Simulation summary

| compound | case | functional | remark | stable charge with the Fermi level at the VBM of amorphous InGaZnO4 [e] | stable charge with the Fermi level at the CBM of amorphous InGaZnO4 [e] |
|---|---|---|---|---|---|
| V_O–H complex near the a-SiO2/a-InGaZnO4 interface, model 2 | a-SiO2 side of interface 1, d = 5.7 Å | HSE06 | one site in one model; shallow levels aren't counted; the passivant doesn't stay bonded at the defect; its depth differs with its charge | 3 | 1 |